With r2SCAN meta-GGA, we obtain for a Ca2HgSn(110) slab (#225) (13.3 Å slab) a surface energy γ of 0.68 J m-2.
Calculations on the (100) surface of La2OSe2 (Cmc21) (4.2 Å film) with DFT (PBEsol) yield a surface energy γ of 0.64 J m-2.
With DFT-LDA, we obtain for the (100) surface of LaRhNiSnAs (P4/nmm) (8.6 Å film) a calculated bandgap of 0.00 eV.
With PET-OMat-S (machine-learned potential), we obtain for Ca4Tl4S4Br3Cl (#160) (remark: doubtful: it includes the strain energy of another functional's geometry) a formation energy per atom of -1.55 eV/atom.
With PET-OMat-S (machine-learned potential), we obtain for a neutral Cu interstitial defect in MgZnCo4S8 (#216) (relative to the pure elements, supercell of 28 atoms) a formation energy E_f of 1.27 eV.
Calculations on CoNiMn2 (#123) with PBEsol+DMFT yield a largest screened d-shell local moment in the paramagnetic phase of 3.475 Bohr magnetons and a max. instantaneous d moment of 3.644 Bohr magnetons.
Calculations on the (110) surface of Cs2RbFeF6 (Fm-3m) (9.7 Å film) with HSE06 hybrid DFT yield an electron affinity (EA) of 2.43 eV.
With TM, we obtain for Ta-site Nb in TaFe (#221) (1 of 16 replaced) a DOS near E_F (about ±0.4 eV) of 0.772 states/eV per atom, a spin polarisation in the vicinity of the Fermi level of 61.43 %, a net spin magnetization integrated over the cell of 15.02 Bohr magnetons and a highest spin moment of any atom of 1.242 Bohr magnetons.